Computed values

Compound	Space group	Functional	Remark	ΔE_f [eV per atom]
tetragonal ZrCuSi2	P4/nmm, tetragonal	optB88-vdW	-	-0.5
orthorhombic HfNbMo2C4	Pmm2, orthorhombic	PBEsol	-	-0.4
tetragonal Fe2CoMn2Ni	P4mm, tetragonal	PBEsol	doubtful	0.0
Mg2Sc6NO	Fm-3m	HSE06	-	-1.1
monoclinic MnVCo6Si4	C2/m, monoclinic	SevenNet-0 (machine-learned potential)	doubtful: it relaxed to a cell whose proportions differ from the given one's by over 8%	-0.5
cubic Mo6GeSi	Pm-3, cubic	HSE06	-	-0.3
trigonal Ca3SSe2	P-3m1, trigonal	r2SCAN	-	-2.4
tetragonal TiNiCuSi2	I-4m2, tetragonal	TM	-	-0.6
trigonal SrPbCu2P2	P-3m1, trigonal	LDA	doubtful: it includes the strain energy of another functional's geometry	-0.4
hexagonal LiCdSb	P63mc, hexagonal	WC	-	-0.3
monoclinic AlBiS2	P2/c, monoclinic	SCAN	doubtful: it includes the strain energy of another functional's geometry	-0.9
GaAl3BAs5	R3m	AM05	doubtful: it includes the strain energy of another functional's geometry	-0.2
tetragonal TaCu	P4/nmm, tetragonal	PBEsol	-	0.1
cubic FeGaGe	F-43m, cubic	HSE06	doubtful: a missing or small moment may come from starting with too little spin, or none	0.6
tetragonal YRu2AlSi	I4mm, tetragonal	PBEsol	-	-0.7
monoclinic La4Ni3PtZn2	Cm, monoclinic	PET-OMat-S (machine-learned potential)	-	-0.5